DFT results

transition-state theory on rev-vdW-DF2//r2SCAN+rVV10 (no better than guessing on published processes) predicts that the initial uptake of HfCl4 after the inhibitor butylphosphonic acid (100 Pa; a layer with a one-molecule gap in each cell wherever it stays) on TiN(111) bearing a full monolayer of O on the next N sites, one third of them capped with H, vs. amorphous SiO2 at 4.1 OH/nm² (precursor at 10 Pa) (remark: this method missed its lab check on sticking probabilities; first steps on ideal surfaces, not a film's selectivity; one patch of a glass that a learned potential made; the slab has a lower form; this approach missed its lab check on selectivity; uptake on SiO2 may be too high; uptake on oxidised TiN is rough) has a log₁₀ of the uptake-rate ratio of oxidized TiN to SiO2 at 150 °C of 0.0, a log₁₀ of the uptake-rate ratio of oxidized TiN to SiO2 at 250 °C of 0.0 and a log₁₀ of the uptake-rate ratio of oxidized TiN to SiO2 at 350 °C of 0.0.